According to r²SCAN, the recoil ejection of H from the surface of SiO2 α-cristobalite (101) with 4.9 Q3 silanols per nm², subsequently modified by adding 3.7 HCl per nm² (kick along the outward normal to the H atom and not to its ligands, which has 1 H-Cl bond to the surface or its ligands and lies 0.40 Å below the highest atom, 1.63 nm² cell at 0 K) (remark: not checked against measurements) has a frozen-atom removal energy (to take neutral H far away with every atom frozen) of 4.41 eV.